Q: What does r²SCAN give for a Ga atom (neighbours O at 1.82, 1.92 and 1.95 Å; H at 1.95 Å; nearest metal Zn at 2.70 Å; 1.69 Å from the defect) with the most spin in its sphere at an O vacancy holding one H (charge 0; as H on metal; the missing O was bonded to 2 Ga and 1 Zn; nearest metals Ga at 1.7 Å, Zn at 1.9 Å, Ga at 1.9 Å, Ga at 2.9 Å and Zn at 3.5 Å) in amorphous indium gallium zinc oxide with an atomic ratio of In:Ga:Zn = 1:3:2 (remark: not checked against measurements; a learned potential made the glass; this method's Ga and In couplings were 30 to 70% too small in two measured radicals; the isotropic part lacks core polarization; this form is never the stable one in HSE06)?
A: The A_iso(⁶⁹Ga) is 2271 MHz, the ⁶⁹Ga principal hyperfine coupling (smallest in magnitude) is 2204 MHz, the principal ⁶⁹Ga hyperfine coupling constant of intermediate magnitude is 2208 MHz and the gallium-69 principal hyperfine parameter A of largest magnitude is 2402 MHz.

Task: estimate the HSE06 on r2SCAN geometries result for a Ga atom (neighbours O at 1.83, 1.85, 1.92 and 1.97 Å; nearest metal Ga at 2.85 Å; 4.82 Å from the defect) at an O vacancy holding one H (charge 0; as H on metal; the missing O was bonded to 3 Ga; nearest metals Ga at 1.9 Å, Ga at 2.0 Å, Ga at 2.4 Å, Ga at 3.4 Å and Ga at 3.6 Å) in amorphous Ga2O3 (remark: not checked against measurements; a learned potential made the glass; it may ionize in a larger cell; this method's Ga and In couplings were 30 to 70% too small in two measured radicals; the isotropic part lacks core polarization; this form is never the stable one in HSE06).
Answer: A_iso(⁶⁹Ga) 360 MHz, ⁶⁹Ga principal hyperfine coupling (smallest in magnitude) 355 MHz, principal ⁶⁹Ga hyperfine coupling constant of intermediate magnitude 356 MHz and gallium-69 principal hyperfine parameter A of largest magnitude 370 MHz

Task: estimate the HSE06 on r2SCAN geometries result for a Ga atom (neighbours O at 1.88, 1.89 and 1.93 Å; nearest metal Zn at 2.98 Å; 1.85 Å from the defect) with the most spin in its sphere at an O vacancy (charge +1; the missing O was bonded to 1 In and 3 Ga; nearest metals Ga at 1.8 Å, Ga at 2.1 Å, Ga at 2.5 Å, In at 2.5 Å and Ga at 3.2 Å) in amorphous indium gallium zinc oxide with an atomic ratio of In:Ga:Zn = 1:4:1 (remark: not checked against measurements; a learned potential made the glass; this method's Ga and In couplings were 30 to 70% too small in two measured radicals; the isotropic part lacks core polarization; this form is never the stable one in HSE06).
Answer: A_iso(⁶⁹Ga) 3447 MHz, ⁶⁹Ga principal hyperfine coupling (smallest in magnitude) 3365 MHz, principal ⁶⁹Ga hyperfine coupling constant of intermediate magnitude 3367 MHz and gallium-69 principal hyperfine parameter A of largest magnitude 3609 MHz

Q: What does HSE06 on r2SCAN geometries give for a Ga atom (neighbours O at 1.81, 1.82 and 1.84 Å; nearest metal Ga at 2.75 Å; 2.63 Å from the defect) at an O vacancy (charge +1; the missing O was bonded to 3 Ga; nearest metals Ga at 1.5 Å, Ga at 2.2 Å, Ga at 2.6 Å, Zn at 3.3 Å and Ga at 3.3 Å) in amorphous Ga-Zn-O with Ga:Zn = 2:1 (remark: not checked against measurements; a learned potential made the glass; this method's Ga and In couplings were 30 to 70% too small in two measured radicals; the isotropic part lacks core polarization; this form is never the stable one in HSE06)?
A: The A_iso(⁶⁹Ga) is 858 MHz, the ⁶⁹Ga principal hyperfine coupling (smallest in magnitude) is 797 MHz, the principal ⁶⁹Ga hyperfine coupling constant of intermediate magnitude is 800 MHz and the gallium-69 principal hyperfine parameter A of largest magnitude is 977 MHz.

Task: estimate the r²SCAN result for a Ga atom (neighbours O at 1.85, 1.85, 1.87 and 1.88 Å; nearest metal In at 3.06 Å; 3.54 Å from the defect) at an O vacancy holding one H (charge 0; as H on metal; the missing O was bonded to 2 In and 1 Ga; nearest metals Ga at 1.7 Å, In at 2.7 Å, Zn at 3.3 Å, Ga at 3.3 Å and In at 3.4 Å) in amorphous InGaZnO4 of low density (4.75 g/cm³) (remark: not checked against measurements; a learned potential made the glass; this method's Ga and In couplings were 30 to 70% too small in two measured radicals; the isotropic part lacks core polarization).
Answer: A_iso(⁶⁹Ga) 83.4 MHz, ⁶⁹Ga principal hyperfine coupling (smallest in magnitude) 81.4 MHz, principal ⁶⁹Ga hyperfine coupling constant of intermediate magnitude 83.6 MHz and gallium-69 principal hyperfine parameter A of largest magnitude 85.1 MHz

Q: What does r²SCAN give for a Ga atom (neighbours O at 1.81, 1.86, 2.09 and 2.10 Å; nearest metal Zn at 2.92 Å; 1.85 Å from the defect) with the most spin in its sphere at an O vacancy (charge +1; the missing O was bonded to 2 In, 1 Ga and 1 Zn; nearest metals Ga at 1.8 Å, In at 2.3 Å, In at 2.4 Å, Zn at 2.5 Å and Ga at 3.2 Å) in amorphous indium gallium zinc oxide with an atomic ratio of In:Ga:Zn = 2:1:3 (remark: not checked against measurements; a learned potential made the glass; it may ionize in a larger cell; this method's Ga and In couplings were 30 to 70% too small in two measured radicals; the isotropic part lacks core polarization; this form is never the stable one in HSE06)?
A: The A_iso(⁶⁹Ga) is 1007 MHz, the ⁶⁹Ga principal hyperfine coupling (smallest in magnitude) is 970 MHz, the principal ⁶⁹Ga hyperfine coupling constant of intermediate magnitude is 974 MHz and the gallium-69 principal hyperfine parameter A of largest magnitude is 1077 MHz.

Task: estimate the r²SCAN result for a Ga atom (neighbours O at 1.86, 1.86, 1.88 and 1.89 Å; nearest metal Ga at 2.94 Å; 4.07 Å from the defect) at an O vacancy holding two H (charge +1; as one H on metal and a hydroxyl; the missing O was bonded to 3 Ga; nearest metals Ga at 1.8 Å, Ga at 1.9 Å, Ga at 2.3 Å, Zn at 2.8 Å and Ga at 3.0 Å) in amorphous Ga-Zn-O with Ga:Zn = 5:1 (remark: not checked against measurements; a learned potential made the glass; this method's Ga and In couplings were 30 to 70% too small in two measured radicals; the isotropic part lacks core polarization; this form is never the stable one in HSE06).
Answer: A_iso(⁶⁹Ga) 45.1 MHz, ⁶⁹Ga principal hyperfine coupling (smallest in magnitude) 43.9 MHz, principal ⁶⁹Ga hyperfine coupling constant of intermediate magnitude 44.3 MHz and gallium-69 principal hyperfine parameter A of largest magnitude 47.1 MHz

Task: estimate the r²SCAN result for a Ga atom (neighbours O at 1.83, 1.86, 2.02 and 2.10 Å; nearest metal Ga at 2.97 Å; 3.67 Å from the defect) at an O vacancy (charge +1; the missing O was bonded to 3 Ga; nearest metals Ga at 1.8 Å, Ga at 1.8 Å, Ga at 2.0 Å, Ga at 3.3 Å and Ga at 3.5 Å) in amorphous In-Ga oxide (In:Ga = 1:5) (remark: not checked against measurements; a learned potential made the glass; this method's Ga and In couplings were 30 to 70% too small in two measured radicals; the isotropic part lacks core polarization; this form is never the stable one in HSE06).
Answer: A_iso(⁶⁹Ga) 202 MHz, ⁶⁹Ga principal hyperfine coupling (smallest in magnitude) 197 MHz, principal ⁶⁹Ga hyperfine coupling constant of intermediate magnitude 197 MHz and gallium-69 principal hyperfine parameter A of largest magnitude 212 MHz

Q: What does HSE06 on r2SCAN geometries give for a Ga atom (neighbours O at 1.79, 1.81 and 1.83 Å; nearest metal Zn at 3.04 Å; 1.88 Å from the defect) at an O vacancy (charge +1; the missing O was bonded to 1 Ga and 2 Zn; nearest metals Zn at 1.7 Å, Ga at 1.9 Å, Zn at 2.5 Å, Zn at 3.4 Å and Zn at 3.4 Å) in amorphous Ga-Zn-O with Ga:Zn = 1:2 (remark: not checked against measurements; a learned potential made the glass; this method's Ga and In couplings were 30 to 70% too small in two measured radicals; the isotropic part lacks core polarization; this form is never the stable one in HSE06)?
A: The A_iso(⁶⁹Ga) is 557 MHz, the ⁶⁹Ga principal hyperfine coupling (smallest in magnitude) is 505 MHz, the principal ⁶⁹Ga hyperfine coupling constant of intermediate magnitude is 507 MHz and the gallium-69 principal hyperfine parameter A of largest magnitude is 659 MHz.

Task: estimate the HSE06 on r2SCAN geometries result for a Ga atom (neighbours O at 1.84, 1.84, 1.84 and 1.86 Å; nearest metal Zn at 3.08 Å; 4.78 Å from the defect) at an O vacancy holding two H (charge +1; as H2; the missing O was bonded to 2 Ga and 2 Zn; nearest metals Ga at 1.9 Å, Zn at 2.4 Å, Zn at 3.0 Å, Zn at 3.0 Å and Ga at 3.1 Å) in amorphous Ga-Zn-O with Ga:Zn = 1:1 (remark: not checked against measurements; a learned potential made the glass; this method's Ga and In couplings were 30 to 70% too small in two measured radicals; the isotropic part lacks core polarization; this form is never the stable one in HSE06).
Answer: A_iso(⁶⁹Ga) 250 MHz, ⁶⁹Ga principal hyperfine coupling (smallest in magnitude) 243 MHz, principal ⁶⁹Ga hyperfine coupling constant of intermediate magnitude 243 MHz and gallium-69 principal hyperfine parameter A of largest magnitude 264 MHz

Task: estimate the r²SCAN result for the metal with the most spin at an O vacancy holding one H (charge 0; with one electron trapped on metals) in amorphous Ga-Zn-O with Ga:Zn = 1:5 (remark: not checked against measurements; a learned potential made the glass; this method's Ga and In couplings were 30 to 70% too small in two measured radicals; the isotropic part lacks core polarization; such forms are almost never the stable ones; some sites may ionize in a larger cell; some sites aren't minima in HSE06).
Answer: isotropic ⁶⁹Ga hyperfine coupling (mean over 6 sites where that is Ga) 1560 MHz, isotropic ⁶⁹Ga hyperfine coupling (lowest of 6 sites where that is Ga) 1032 MHz, isotropic ⁶⁹Ga hyperfine coupling (highest of 6 sites where that is Ga) 2161 MHz and scatter (1σ) of the isotropic ⁶⁹Ga hyperfine coupling (over 6 sites where that is Ga) 406 MHz

Task: estimate the HSE06 on r2SCAN geometries result for a Ga atom (neighbours O at 1.81, 1.83 and 1.87 Å; nearest metal Ga at 3.12 Å; 1.88 Å from the defect) with the most spin in its sphere at an O vacancy (charge +1; the missing O was bonded to 2 Ga and 1 Zn; nearest metals Ga at 1.9 Å, Zn at 1.9 Å, Ga at 1.9 Å, Ga at 3.1 Å and Ga at 3.3 Å) in amorphous indium gallium zinc oxide with an atomic ratio of In:Ga:Zn = 1:2:1 (remark: not checked against measurements; a learned potential made the glass; the structure isn't a minimum in HSE06; this method's Ga and In couplings were 30 to 70% too small in two measured radicals; the isotropic part lacks core polarization; this form is never the stable one in HSE06).
Answer: A_iso(⁶⁹Ga) 850 MHz, ⁶⁹Ga principal hyperfine coupling (smallest in magnitude) 803 MHz, principal ⁶⁹Ga hyperfine coupling constant of intermediate magnitude 803 MHz and gallium-69 principal hyperfine parameter A of largest magnitude 944 MHz

Task: estimate the LAK on r2SCAN geometries result for a Ga atom (neighbours O at 1.82, 1.88, 1.90 and 1.93 Å; H at 2.04 Å; nearest metal Ga at 2.87 Å; 2.04 Å from the defect) at interstitial H (charge 0; as H on metal; nearest metals Ga at 2.0 Å, Ga at 2.7 Å, Ga at 2.8 Å, Ga at 3.0 Å and Ga at 3.1 Å) in amorphous In-Ga-O with In:Ga = 1:2 (remark: a learned potential made the glass; the isotropic part lacks core polarization; this form is never the stable one in HSE06).
Answer: A_iso(⁶⁹Ga) -133 MHz, ⁶⁹Ga principal hyperfine coupling (smallest in magnitude) -105 MHz, principal ⁶⁹Ga hyperfine coupling constant of intermediate magnitude -146 MHz and gallium-69 principal hyperfine parameter A of largest magnitude -148 MHz

Task: estimate the r²SCAN result for a Ga atom (neighbours O at 1.83, 1.84 and 1.88 Å; nearest metal Ga at 3.16 Å; 1.89 Å from the defect) with the most spin in its sphere at an O vacancy (charge +1; the missing O was bonded to 2 In, 1 Ga and 1 Zn; nearest metals Ga at 1.9 Å, In at 2.4 Å, In at 2.5 Å, Zn at 2.5 Å and In at 3.6 Å) in amorphous indium gallium zinc oxide with an atomic ratio of In:Ga:Zn = 3:1:1 (remark: not checked against measurements; a learned potential made the glass; it may ionize in a larger cell; this method's Ga and In couplings were 30 to 70% too small in two measured radicals; the isotropic part lacks core polarization; this form is never the stable one in HSE06).
Answer: A_iso(⁶⁹Ga) 1489 MHz, ⁶⁹Ga principal hyperfine coupling (smallest in magnitude) 1441 MHz, principal ⁶⁹Ga hyperfine coupling constant of intermediate magnitude 1444 MHz and gallium-69 principal hyperfine parameter A of largest magnitude 1581 MHz